Computed values

monoclinic hafnium oxide [P2₁/c, #14], silicon-silicon pair (Si_Hf–Si_Hf), charge +1, spin 1/2, about C1 symmetry, nucleus: Hf with 7 O at 2.03 to 2.27 Å, 3.39 Å from the atom with the most spin; PBEsol on HSE06 geometries (remark: the isotropic part lacks core polarization); Hf-177 isotropic HFCC: -6.79 MHz; dipolar ¹⁷⁷Hf hyperfine coupling constant T (A∥ = a_iso + 2T): 0.80 MHz